Simulation summary

At the r2SCAN meta-GGA level, Mn2Co3Al (Cmmm) shows a largest atomic moment of 2.95 μB, a magnetisation of 1.38 T, a size of the spin polarisation at Fermi level of 66 % and a lead of parallel spins over the best other order of 50 meV per magnetic atom.
According to r2SCAN+U, johannsenite (MnCaSi2O6) has a largest atomic moment of 4.22 μB, a magnetisation of 0.00 T and a lead of parallel spins over the best other order of -9 meV per magnetic atom.